First-principles data

* orthorhombic BaCsF6Mo (Imma): r2SCAN+U shifted to the HSE06 gap lowest photon energy with direct absorption coefficient α_dir ≥ 1 μm⁻¹ 6.33 eV, computed blueshift of the absorption onset from the bandgap 2.67 eV, lowest photon energy with direct absorption coefficient α_dir ≥ 10 μm⁻¹ 7.85 eV, α at 589 nm (direct transitions only) 0.00 per μm, ideal solar cell efficiency for a 0.5 μm thick absorber with direct absorption only 0.0 %
* K2SbClF6 (P1): r2SCAN meta-GGA ΔE_hull 49 meV/atom, cohesive energy 3.70 eV atom⁻¹, density 2.86 g cm⁻³, formation energy E_f calculated with spin–orbit coupling (SOC) -2.616 eV atom⁻¹